Computed values

S at the Σ9 (221)[1-10] symmetric tilt grain boundary in fcc Cu, substituting for Cu 1.6 Å from the boundary plane, one solute atom per 0.77 nm²; r²SCAN (remark: this method missed its lab check); E_seg relative to a substitutional site in bulk Cu (negative if bound): -0.33 eV